{"compound": "TaN(001)/monoclinic HfO2(001)/TaN(001)", "system": "Hf atom (bonded to 4 O at 2.04 to 2.27 Å and 1 N at 2.27 Å; 2.4 Å into the monoclinic HfO2(001) from the electrode's outer plane) in a stack", "method": "PBEsol ΔSCF on r2SCAN geometries", "remark": "atoms' shifts narrowly missed their lab check; one small model of the interface; the stack has a lower, rebuilt form; a final state screened by an electron from the metal, up to 1 eV under the poorly screened one; the oxide's binding energies are probably too high", "offset of the solid's Fermi-referenced Hf 4f binding energy from the vacuum-referenced Hf 4f ionization energy of gaseous HfF4 [eV]": -8.34}
{"compound": "TiN(001)/m-HfO2(010)/TiN(001) stack with 7.5 extra O atoms per nm²", "system": "Hf atom (bonded to 8 O at 2.08 to 2.38 Å; 3.2 Å into the monoclinic HfO2(010) from the electrode's outer plane) in a stack", "method": "PBEsol ΔSCF on r2SCAN geometries", "remark": "atoms' shifts narrowly missed their lab check; one small model of the interface; the oxide's binding energies are probably too high", "offset of the solid's Fermi-referenced Hf 4f binding energy from the vacuum-referenced Hf 4f ionization energy of gaseous HfF4 [eV]": -8.52}
{"compound": "Pt(111)/amorphous HfO2/Pt(111) stack", "system": "Hf atom (bonded to 7 O at 2.06 to 2.76 Å; 4.0 Å into the amorphous HfO2 from the electrode's outer plane) in a stack", "method": "r2SCAN ΔSCF", "remark": "atoms' shifts narrowly missed their lab check; one small model of the interface; the stack has a lower, rebuilt form; the oxide's binding energies are probably too high", "offset of the solid's Fermi-referenced Hf 4f binding energy from the vacuum-referenced Hf 4f ionization energy of gaseous HfF4 [eV]": -9.29}
{"compound": "pair of (001) TiN electrodes separated by amorphous HfO2 and amorphous SiO2 (stack enriched in O by 1.7 atoms/nm²)", "system": "Hf atom (bonded to 7 O at 2.04 to 2.57 Å; 2.9 Å into the amorphous HfO2 from the electrode's outer plane) in a stack", "method": "r2SCAN ΔSCF", "remark": "atoms' shifts narrowly missed their lab check; one small model of the interface; a final state screened by an electron from the metal, up to 1 eV under the poorly screened one; the oxide's binding energies are probably too high", "offset of the solid's Fermi-referenced Hf 4f binding energy from the vacuum-referenced Hf 4f ionization energy of gaseous HfF4 [eV]": -7.98}
{"compound": "TiN(111)–Hf0.5Zr0.5O2–TiN(111) sandwich structure with Hf0.5Zr0.5O2 in the orthorhombic phase", "system": "Hf atom (bonded to 5 O at 2.01 to 2.22 Å and 1 Ti at 3.46 Å; 2.8 Å into the orthorhombic Hf0.5Zr0.5O2 from the electrode's outer plane that the polarization points away from) in a stack", "method": "r2SCAN ΔSCF", "remark": "atoms' shifts narrowly missed their lab check; one small model of the interface; the stack's own moments are left out; a final state screened by an electron from the metal, up to 1 eV under the poorly screened one; the oxide's binding energies are probably too high", "offset of the solid's Fermi-referenced Hf 4f binding energy from the vacuum-referenced Hf 4f ionization energy of gaseous HfF4 [eV]": -9.05}
{"compound": "monoclinic HfO2(010) sandwiched between W(110) electrodes with 5.6 additional O atoms/nm²", "system": "Hf atom (bonded to 6 O at 2.01 to 2.30 Å and 1 N at 2.26 Å; bonded to the added N; 2.7 Å into the monoclinic HfO2(010) from the electrode's outer plane) at interstitial N (1.7 Å into the monoclinic HfO2(010) from the electrode's outer plane) in a stack", "method": "PBEsol ΔSCF on r2SCAN geometries", "remark": "atoms' shifts narrowly missed their lab check; one small model of the interface; atoms move off their sites; a final state screened by an electron from the metal, up to 1 eV under the poorly screened one; the oxide's binding energies are probably too high", "offset of the solid's Fermi-referenced Hf 4f binding energy from the vacuum-referenced Hf 4f ionization energy of gaseous HfF4 [eV]": -9.24}
{"compound": "amorphous HfO2 between Ru(0001) electrodes", "system": "Hf atom (bonded to 5 O at 2.09 to 2.21 Å and 1 Ru at 2.69 Å; 2.5 Å into the amorphous HfO2 from the electrode's outer plane) in a stack", "method": "PBEsol ΔSCF on r2SCAN geometries", "remark": "atoms' shifts narrowly missed their lab check; one small model of the interface; the stack has a lower, rebuilt form; the oxide's binding energies are probably too high", "offset of the solid's Fermi-referenced Hf 4f binding energy from the vacuum-referenced Hf 4f ionization energy of gaseous HfF4 [eV]": -9.10}
{"compound": "monoclinic HfO2(010) between Mo(110) electrodes", "system": "Hf atom (bonded to 5 O at 1.98 to 2.40 Å; 2.5 Å into the monoclinic HfO2(010) from the electrode's outer plane) in a stack", "method": "PBEsol ΔSCF on r2SCAN geometries", "remark": "atoms' shifts narrowly missed their lab check; one small model of the interface; a final state screened by an electron from the metal, up to 1 eV under the poorly screened one; the oxide's binding energies are probably too high", "offset of the solid's Fermi-referenced Hf 4f binding energy from the vacuum-referenced Hf 4f ionization energy of gaseous HfF4 [eV]": -8.95}
{"compound": "amorphous HfO2 between Ti3AlC(001) electrodes", "system": "Hf atom (bonded to 5 O at 2.05 to 2.26 Å, 1 Al at 3.07 Å and 1 Ti at 3.16 Å; 2.1 Å into the amorphous HfO2 from the electrode's outer plane) in a stack", "method": "r2SCAN ΔSCF", "remark": "atoms' shifts narrowly missed their lab check; one small model of the interface; the stack's own moments are left out; a final state screened by an electron from the metal, up to 1 eV under the poorly screened one; the oxide's binding energies are probably too high", "offset of the solid's Fermi-referenced Hf 4f binding energy from the vacuum-referenced Hf 4f ionization energy of gaseous HfF4 [eV]": -9.79}
{"compound": "Si(001)/SiO2/HfO2 structure with aluminum incorporated in the gate dielectric", "system": "mean line of the regular Hf atoms inside the amorphous HfO2 in a stack", "method": "PBEsol ΔSCF on HSE06 geometries", "remark": "one small model of the interface", "difference of the Hf 4f binding energy from that of gaseous HfF4 (the solid's counted from the valence band maximum of Si, and the gas's from the vacuum level) [eV]": -7.60}